| crystal | space group | system | method | result |
|---|---|---|---|---|
| wurtz-kesterite Cu2S4SiZn | - | (100)-plane biaxial strain: +2.4% | SevenNet-l3i5 (machine-learned potential) | E_strain 7.173 meV per atom; average of the two in-plane principal stresses (tension taken as positive) 2.567 GPa |
| LiOPSr2 | P4/mmm, no. 123 | - | SG4 | softest optical mode frequency at q = 0 (negative if unstable) 68.15 1/cm |
| InAl2GaAs2Sb2 | Pm | +1.5% biaxial strain in the (010) plane | MS0 | E_strain 4.615 meV per atom; average of the two in-plane principal stresses (tension taken as positive) 1.749 GPa |
| GaMn | P2_13, no. 198 | under 10 GPa | GGA-PBEsol | net spin moment 0.84 Bohr magnetons per atom |
| CrF6Zn | R-3, no. 148 | -1.2% uniaxial strain parallel to [0001] | HSE | net spin moment 0.25 Bohr magnetons per atom |
| CaMg2P2 | P-3m1, no. 164 | - | GGA-PBEsol | direction-averaged hole mass mh (harmonic mean) 0.328 m₀; G_VRH 43.52 GPa; VRH Young's modulus 105.2 GPa; elastic stiffness c11 122.3 GPa; elastic stiffness c12 40.74 GPa; elastic stiffness c13 30.50 GPa |
| BaLu3 | P4/mmm | - | GGA-PBEsol | orientationally averaged ρλ figure of merit 12.52 10⁻¹⁶ Ω m²; resistivity–mean free path product in the basal plane 10.02 10⁻¹⁶ Ω m²; ρλ product along [001] 25.00 10⁻¹⁶ Ω m²; Poisson's ratio (Voigt–Reuss–Hill average) 0.250; polycrystalline longitudinal sound velocity 2.522 km/s; shear sound speed (polycrystalline) 1.456 km/s |
| MnN | P-62m | - | r²SCAN | softest optical mode frequency at q = 0 (negative if unstable) 78.52 1/cm |